Computed values

DFT-PBEsol run on double perovskite Bi2MnNiO6 in P21/c, no. 14, neutral nickel vacancy, 40-atom supercell, referenced to the pure elements finished: formation energy = 1.2 eV
DFT-PBEsol run on Ge7Si4C in Cm, neutral Ge vacancy (site 2 of 7), 36-atom cell, from the pure elements finished: formation energy = 1.9 eV
DFT-r2SCAN run on SrPbTeO6 in P312, no. 149, neutral native strontium interstitial, 27-atom supercell, referenced to the pure elements finished: formation energy = -3.6 eV
mBEEF run on Ta2Se, neutral Ta vacancy (14-fold site) in a sheet, 54-atom cell, Se-rich (remark: doubtful: it includes the strain energy of another functional's geometry) finished: formation energy = 2.6 eV
DFT-HSE06 run on CuCoNiS4 in Imma, neutral Cu vacancy, 28-atom cell, from the pure elements (remark: doubtful: it includes the strain energy of another functional's geometry) finished: formation energy = 1.5 eV
optB88-vdW run on Au7Ag3 in P-1, no. 2, neutral silver on the gold site (site 1 of 4), 30-atom host supercell, Ag-rich regime (remark: doubtful: it includes the strain energy of another functional's geometry) finished: formation energy = -0.1 eV
vdW-DF3-opt2 run on Ge8S3SeTe4 in P1, neutral F interstitial, 32-atom cell, from the pure elements (remark: doubtful: it includes the strain energy of another functional's geometry) finished: formation energy = -2.4 eV
PET-MAD-S 1.6 (machine-learned potential) run on TaW3S5Se3 in Pm, no. 6, neutral tungsten vacancy (next to 2 S and 4 Se), 24-atom supercell, referenced to the pure elements (remark: doubtful: it includes the strain energy of another functional's geometry) finished: formation energy = 4.3 eV
N12 run on CaPb4S5 in I4/m, no. 87, neutral native lead interstitial, 30-atom supercell, referenced to the pure elements (remark: doubtful: it includes the strain energy of another functional's geometry) finished: formation energy = 2.8 eV
SevenNet-l3i5 (machine-learned potential) run on TiPbO4 in I41md, no. 109, neutral titanium vacancy, 24-atom supercell, referenced to the pure elements (remark: doubtful: the cell's symmetry or starting geometry may have kept it from a lower structure) finished: formation energy = 14.6 eV
DFT-PBEsol run on TiAl in I41/amd, no. 141, neutral titanium on the aluminum site, 36-atom host supercell, Ti-rich regime finished: formation energy = 0.1 eV
r2SCAN+D3(BJ) run on NaAgCl6 in P-1, no. 2, neutral chlorine vacancy (3-fold site), 32-atom supercell, referenced to the pure elements (remark: doubtful: it includes the strain energy of another functional's geometry) finished: formation energy = 1.1 eV
DFT-HSE06 run on In8PAs6Sb in Fmm2, no. 42, neutral indium vacancy (next to 4 As), 32-atom supercell, referenced to the pure elements (remark: doubtful: it includes the strain energy of another functional's geometry) finished: formation energy = 4.4 eV
WC run on Rb3OI in P63/mmc, neutral I vacancy, 30-atom cell, from the pure elements (remark: doubtful: it includes the strain energy of another functional's geometry) finished: formation energy = 3.6 eV
DFT-r2SCAN run on Ba3SrAu4 in Im-3m, neutral Ba vacancy, 32-atom cell, from the pure elements finished: formation energy = 1.6 eV
PET-OMAD-S (machine-learned potential) run on InGa5AlP7 in Imm2, no. 44, neutral gallium vacancy (site 3 of 5), 28-atom supercell, referenced to the pure elements finished: formation energy = 4.1 eV